First-principles data

sX-LDA run on Mg3Y3PtSi2 in P-62m finished: near-Fermi-level density of states (DOS, window half-width ≈ 0.4 eV) = 0.361 states/eV per atom
GGA-PBEsol run on Ti₆Si₂C in No. 189 finished: near-Fermi-level density of states (DOS, window half-width ≈ 0.4 eV) = 0.545 states/eV per atom, ΔE_mix vs. P-62m Ti₂Si and P-62m Ti₂C = -75.08 meV atom⁻¹